Calculated properties

Crystal, Space group, System, Theory, Remark, Result, measured
trigonal SrSbAsO6, No. 149, -, DD-RSH-CAM, -, onset of strong absorption (10 per μm) 7.564 eV; reflectance at 589 nm 6.650 %; refractive index at 589 nm 1.695; extinction coefficient at 589 nm 0.000; refractive index at 193 nm 1.883; extinction coefficient at 193 nm 0.000, -
monoclinic GaSbO4, No. 13, -, HSE06, -, onset of strong absorption (10 per μm) 5.105 eV; reflectance at 589 nm 10.43 %; refractive index at 589 nm 1.954; extinction coefficient at 589 nm 0.000; refractive index at 193 nm 2.186; extinction coefficient at 193 nm 0.390, -
tetragonal Ba2AgLiTe2F2, No. 115, under +6.75% shear between [001] and [100], evGW@r2SCAN, -, onset of strong absorption (10 per μm) 4.279 eV; reflectance at 589 nm 14.91 %; refractive index at 589 nm 2.258; extinction coefficient at 589 nm 0.000; refractive index at 193 nm 2.311; extinction coefficient at 193 nm 1.931, -
ScFeO3, R-3c, -, r2SCAN, -, onset of strong absorption (10 per μm) 2.478 eV; reflectance at 589 nm 22.67 %; refractive index at 589 nm 2.815; extinction coefficient at 589 nm 0.081; refractive index at 193 nm 1.819; extinction coefficient at 193 nm 1.335, -
Bi2LaInO6, R3, -, r2SCAN, -, onset of strong absorption (10 per μm) 3.591 eV; reflectance at 589 nm 17.75 %; refractive index at 589 nm 2.456; extinction coefficient at 589 nm 0.000; refractive index at 193 nm 2.077; extinction coefficient at 193 nm 1.395, -
rhombohedral Ag2MnWO6, No. 146, -, HSE06, -, onset of strong absorption (10 per μm) 2.877 eV; reflectance at 589 nm 21.27 %; refractive index at 589 nm 2.712; extinction coefficient at 589 nm 0.000; refractive index at 193 nm 1.784; extinction coefficient at 193 nm 1.294, -
trigonal Al6NP4As, No. 156, under an applied pressure of 4 GPa, M06-SX, -, onset of strong absorption (10 per μm) 4.221 eV; reflectance at 589 nm 23.03 %; refractive index at 589 nm 2.845; extinction coefficient at 589 nm 0.030; refractive index at 193 nm 2.338; extinction coefficient at 193 nm 3.165, -
gamma-TeO2, -, uniaxial [001] strain of +2%, r2SCAN, -, onset of strong absorption (10 per μm) 3.893 eV; reflectance at 589 nm 15.15 %; refractive index at 589 nm 2.275; extinction coefficient at 589 nm 0.000; refractive index at 193 nm 2.175; extinction coefficient at 193 nm 1.308, unstrained TeO2 (P41212): refractive index = 2.35
Ca2TiSe4, Cmmm, -, HSE06, -, onset of strong absorption (10 per μm) 1.874 eV; reflectance at 589 nm 27.30 %; refractive index at 589 nm 3.069; extinction coefficient at 589 nm 0.574; refractive index at 193 nm 2.212; extinction coefficient at 193 nm 1.360, -
monoclinic BiSeCl, No. 11, -, PBE0, -, onset of strong absorption (10 per μm) 3.840 eV; reflectance at 589 nm 21.58 %; refractive index at 589 nm 2.735; extinction coefficient at 589 nm 0.000; refractive index at 193 nm 1.732; extinction coefficient at 193 nm 2.873, -
tetragonal K2FeFCl4, No. 123, -, r2SCAN, not the ground state, onset of strong absorption (10 per μm) 2.171 eV; reflectance at 589 nm 15.52 %; refractive index at 193 nm 1.719; extinction coefficient at 193 nm 0.152, -
rhombohedral Ca3Sn2GeF18, No. 155, lattice parameters set to Sr3Sn2GeF18 values, GW (G0W0@r2SCAN), -, onset of strong absorption (10 per μm) 10.64 eV; reflectance at 589 nm 1.912 %; refractive index at 589 nm 1.321; extinction coefficient at 589 nm 0.000; refractive index at 193 nm 1.363; extinction coefficient at 193 nm 0.000, -